| compound | space group | case | method | remark | result |
|---|---|---|---|---|---|
| adsorbed SiH3SiH2 on the Si-terminated (110) surface of Mo3Si at a preadsorbed Si coverage of 8.9 atoms nm⁻² | - | in-plane cell area 1.35 nm² | rev-vdW-DF2 | - | net atoms-in-molecules (AIM) charge of the adsorbate 0.17 e; change in work function due to adsorption -0.22 eV; upper end of the adsorbate's harmonic vibrational spectrum 2160 cm^-1 |
| O interstitial near the interface of SiO2 and Si0.75Ge0.25(001) strained to Si | - | Si0.75Ge0.25, 1.7 Å from interface 1, bonding to Si: 3 at charge +2, 2 at charge 0 | HSE06 hybrid DFT | one site in one model | total spin magnetization in charge state 0 0.00 Bohr magnetons; d(O–Si), shortest bond of the O atom, q = 0 1.640 Å; intrinsic atomic orbital charge, O atom, q = 0 -0.91 e |
| hydroxylated (101) surface of α-cristobalite SiO2, 4.9 OH nm⁻², all single silanols | - | reaction O-H* + V(NEtMe)4 → O-V(NEtMe)3* + HNEtMe (first ligand exchange), A = 1.63 nm² per surface cell | r²SCAN+rVV10 | not checked against measurements | adsorption energy before reaction (negative if bound) -1.07 eV; energy of the separated products relative to the separated reactants, at the best site found -1.45 eV |
| hydroxylated monoclinic HfO2(-111), with 2.3 terminal OH and 2.3 bridging OH per nm² | - | reaction O-Hf(C5H5)(NMe2)2* + O → O-HfO(C5H5)(NMe2)* + NMe2 (ligand's substitution by a radical; following O-H* + HfCp(NMe2)3 → O-Hf(C5H5)(NMe2)2* + HNMe2; the grafted Hf is bonded to two O of the surface), 1.31 nm² cell | rev-vdW-DF2//r²SCAN+rVV10 | not checked against measurements; other bonds change too | energy change on going from the separated reactants to the separated products -2.86 eV |
| W | No. 229 | ordered alloy with Ni substituting for 1 of 16 W atoms, charge-neutral W15Ni cell with Pm-3m symmetry, uniaxial tensile loading along [100], all other stress components relaxed to zero | r2SCAN meta-GGA | - | volume strain ε_V in tension at ε = 13.5% 4.0 %; volume strain ε_V in tension at ε = 15% 4.1 %; volume strain ε_V in tension at ε = 17.5% 4.0 % |
| bixbyite In2O3 | No. 206 | Zr-O pair (Zr_In–O_i), charge -1, C1 symmetry, local vibrational mode: the 5th highest of 5, mostly of atoms other than the defect's O | r2SCAN meta-GGA | its lab check passed, but had no case like this; may lie within the host's longitudinal optical band | mode frequency (harmonic) 635 cm^-1 |
| thermal ALD of Ti5Si3 on Si/Ti-terminated Ti5Si3(0001) from TiCpCl3, then SiH2I2 | - | doses: 10 Pa for 2 s then 100 Pa for 10 s, with 5 s purges | a mean-field microkinetic model on r²SCAN+rVV10//rev-vdW-DF2 (worse than guessing on published processes) | this model missed its lab check; the model has no sink for the precursor's carbon, so any that stays limits growth; no growth of Ti5Si3; that may be false, as this functional puts deposition too far uphill | net Si atom uptake per ALD cycle at 100 °C 0.00 atoms/nm²; net Ti atom uptake per ALD cycle at 100 °C 0.00 atoms/nm²; net Si atom uptake per ALD cycle at 200 °C 0.00 atoms/nm²; net Ti atom uptake per ALD cycle at 200 °C 0.00 atoms/nm² |
| wurtzite ZnO | P63mc | Cu on Zn's site next to S on O's site, charge +2, spin 1/2, about C1 symmetry, nucleus: Cu with 2 O at 1.82 Å, 1 S at 2.18 Å and 2 Zn at 2.59 to 2.72 Å, part of the defect and with the most spin | HSE06 hybrid DFT | transition-metal guests' couplings missed their lab check; much of the isotropic part may be the PAW potential's error; the orbital term is left out, and may be large | principal value of A(⁶³Cu) closest to zero 39.7 MHz; ⁶³Cu hyperfine A-tensor eigenvalue with the second-largest absolute value 191 MHz; largest-magnitude principal value of the ⁶³Cu hyperfine tensor -518 MHz; core spin-polarization contribution to A_iso(⁶³Cu) -160 MHz |
| otherwise bare Si(001)-2×1 | - | reaction AlCl2* → AlCl* + Cl* (decomposition of an adsorbed fragment; the group's Cl moves to a surface Si atom that is three or more bonds from its site) at neighbouring atoms of two dimers in one row (Si-AlCl2 and Si-Cl), in-plane supercell area of 2.36 nm² | transition-state theory on rev-vdW-DF2//r²SCAN+rVV10 | r2SCAN+rVV10 missed its lab check on barriers; a higher saddle may lie on the way; the surface rearranged as it relaxed | log₁₀(k/s⁻¹) for barrier crossing at 400 °C 10.4; log₁₀(k/s⁻¹) for barrier crossing at 600 °C 10.8; log₁₀(k/s⁻¹) for barrier crossing at 800 °C 11.0; log₁₀(k/s⁻¹) for barrier crossing at 1000 °C 11.2 |
| amorphous-phase Ta2O5 | - | one Ne atom, at one cell's bottleneck, in a ring of 5 Ta and 5 O atoms, centred 1.82 Å from the nearest atom of the undisturbed glass, closest contact Ne to O 2.48 Å, at the transition state | r²SCAN+rVV10 | a learned potential made the glass; the top is approximate, as no saddle converged | maximum guest harmonic frequency in the frozen-host approximation 240 cm^-1; ω_harm of the guest (2nd highest mode, fixed host) 220 cm^-1 |
| β-Ga2O3 | C2/m | C on O's site next to Zn on Ga's site, charge 0, spin 1/2, on the Ga site with 4 O at a mean 1.84 Å and the O site with 3 Ga at a mean 1.87 Å, about C1 symmetry, nucleus: O with 1 C at 1.46 Å and 2 Ga at 2.00 Å, 1.46 Å from the atom with the most spin | HSE06 hybrid DFT | - | net p-electron spin within the atom's projector augmented-wave sphere 0.038 electrons |
| sapphire (Al2O3) | - | Zn-Zn pair (Zn_Al–Zn_Al), charge 0, spin 1, about Ci symmetry, nucleus: Zn with 6 O at 1.91 to 2.16 Å, part of the defect, 1.98 Å from the atom with the most spin, mean of 2 alike | r²SCAN on HSE06 geometries | HSE06, which gave the structure, may spread the hole too far; the sign means little, as η is near 1 | ⁶⁷Zn electric quadrupole coupling e²qQ/h -9.40 MHz |
| Pd at the coincidence interface of Mo(110) with O-terminated α-quartz SiO2(0001) | - | one solute atom per 1.19 nm², matched at 17:6 surface cells, rotated by 4.7°, SiO2 strained by -0.9% and -4.3% | RPBE | the same calculation in r2SCAN missed its lab check; an idealized interface, with no sites tried inside the SiO2; the partner has distorted; the conductor would break within itself first; the fracture surfaces are metastable; the bare oxygen-rich face may have a lower form | solute-induced change in the work of separation per solute atom in the Rice-Wang model, solute on the Mo side after fracture (negative = embrittling) -1.18 eV |
| amorphous 10:1:1 indium-gallium-zinc oxide | - | O atom (bonded to 3 In; to 4 In without the defect; 1.73 Å from the defect) at an O vacancy (charge 0; the missing O was bonded to 3 In; nearest metals In at 2.1 Å, In at 2.2 Å, In at 2.8 Å, In at 3.6 Å and In at 3.6 Å) | LAK on r²SCAN geometries | such values missed their lab check; a learned potential made the glass; it may ionize in a larger cell; includes a lasting rearrangement of the glass | NQCC C_Q for ¹⁷O 4.38 MHz |
| zinc-blende CdTe | No. 216 | Mo replacing Cd, M_tot = 2 μ_B at q = +2, M_tot = 3 μ_B at q = +1 | HISS + one-dimensional multiphonon theory with HSE06 coupling | such values missed their lab check badly, and real capture can be far faster | hole capture cross section by direct multiphonon emission at 300 K for the defect in charge state +1 4.4e-16 cm² |
| the aqueous conversion of [Au(C2HO4)(H2O)3]²⁺ (square planar, singlet, ligand bound by 1 carboxyl O, protonated at carboxyl O) to [Au(C2HO4)(H2O)2]²⁺ (square planar, singlet, ligand bound by 2 carboxyl O, protonated at carboxyl O) | - | balanced by liquid water; ligand, in any protonation state: oxalate | r²SCAN-D4/SMD//B3LYP-D4 with no outer waters | not checked against measurements | ΔG°(25 °C) -3.4 kJ/mol |
| cyclic C(CHO)CHCHCHCH adsorbed on the Rh(100) surface | - | - | rev-vdW-DF2 | - | minimum bond length from adsorbed-species oxygen to surface rhodium 2.07 Å; minimum bond length from adsorbed-species carbon to surface rhodium 2.11 Å; d_O–C of the adsorbed species 1.32 Å; largest C-C bond length inside the adsorbate 1.48 Å |
| amorphous In-Ga oxide (In:Ga = 3:1) | - | Ga atom (bonded to 4 O at 1.81 to 1.89 Å), defect-free, quenched sample 8 | r²SCAN with semicore states | such values missed their lab check; a learned potential made the glass | ⁷¹Ga NMR quadrupolar coupling parameter C_Q -18.9 MHz |
| rutile SnO2 | P42/mnm | Ga on Sn's site next to a vacancy of O, charge +2, spin 1/2, about Cs symmetry, nucleus: Sn with 6 O at 2.04 to 2.10 Å, 4.85 Å from the atom with the most spin, mean of 2 alike | HSE06 hybrid DFT | the isotropic part lacks core polarization | A(¹¹⁹Sn) principal value (smallest in magnitude) 10.9 MHz; ¹¹⁹Sn hyperfine A-tensor eigenvalue with the second-largest absolute value 12.9 MHz; principal ¹¹⁹Sn hyperfine coupling constant of largest magnitude 12.9 MHz |
| adsorbed CH3CH2O on Ru(0001) bearing 2.9 preadsorbed trimethylenemethane (tmm) units per nm² | - | 1.02 nm² cell, tmm: trimethylenemethane | rev-vdW-DF2 | - | net atoms-in-molecules (AIM) charge of the adsorbate -0.53 e; change in work function due to adsorption -0.13 eV; upper end of the adsorbate's harmonic vibrational spectrum 3022 cm^-1 |
| baddeleyite (ZrO2) | - | N-Ta pair (N_O–Ta_Zr), charge -1, spin 1/2, on the O site with 4 Zr at a mean 2.21 Å, about C1 symmetry, nucleus: Zr with 6 O at 2.07 to 2.32 Å and 1 N at 2.19 Å, 3.26 Å from the atom with the most spin | r²SCAN on HSE06 geometries | hardly checked against measurements for such a metal; the isotropic part lacks core polarization; in a test radical the isotropic part was over 25% off the all-electron value | b(⁹¹Zr) (axial hf coupling, A∥ = a + 2b) 2.29 MHz |
| amorphous gallium zinc oxide with an atomic Ga:Zn ratio of 2:1 | - | Zn atom (bonded to 4 O at 1.91 to 2.03 Å) (the higher in coupling of 2 such), pristine structure from quench run 4 | r²SCAN with semicore states | such values missed their lab check; a learned potential made the glass | zinc-67 quadrupolar coupling C_Q 24.4 MHz |
| amorphous indium zinc oxide with an atomic In:Zn ratio of 1:3 | - | O atom (bonded to 1 In and 3 Zn at 1.92 to 2.15 Å), pristine structure from quench run 6 | r²SCAN with semicore states | such values missed their lab check; a learned potential made the glass | NQCC C_Q for ¹⁷O 0.72 MHz |
| amorphous 2:1:2 indium-gallium-zinc oxide | - | O atom (bonded to 4 Zn; 3.50 Å from the defect) at an O vacancy holding one H (charge +1; as H on metal; the missing O was bonded to 1 Ga and 3 Zn; nearest metals Zn at 2.0 Å, Zn at 2.2 Å, Ga at 2.3 Å, Zn at 2.7 Å and Zn at 3.3 Å) | r2SCAN meta-GGA | not checked against measurements; a learned potential made the glass; without the cell's charged background, about 0.2 eV higher per unit of positive charge; with the core hole its sign may differ | initial-state ΔBE(O 1s) vs. the O mean in the defect-free film 0.38 eV; initial-state O 1s core-level binding energy shift relative to the same atom in the defect-free structure 0.23 eV |